DFT results

According to RPBE, atomic H adsorbed on Co(0001), with a full layer of H in fcc hollows (coverage 1.19 per nm²) has a shortest bond from adsorbate H to surface Co of 1.74 Å.

At the rev-vdW-DF2 level, atomic H adsorbed on Co/Si-terminated CoSi(100) precovered with 20.5 Co per nm² (simulation cell of 1.17 nm² in the surface plane) shows a shortest bond from adsorbate H to surface Co of 1.71 Å.

According to rev-vdW-DF2, atomic H adsorbed on Si-terminated CoSi2(111) precovered with 2.0 Co(Cp) per nm² (simulation cell of 1.49 nm² in the surface plane) has a shortest bond from adsorbate H to surface Co of 1.60 Å and a shortest bond from adsorbate H to surface Si of 1.76 Å.

According to rev-vdW-DF2, Al(CH3)3Cl adsorbed on Al/Co-terminated CoAl(110) (remark: some starts fell apart, so it may be short-lived) has a shortest bond from adsorbate H to surface Co of 1.75 Å, a shortest bond from adsorbate Cl to surface Co of 2.33 Å, a longest Al-C bond length within the adsorbate of 2.06 Å, a C-H bond length within the adsorbate of 1.14 Å and a Al-Cl bond length within the adsorbate of 2.40 Å.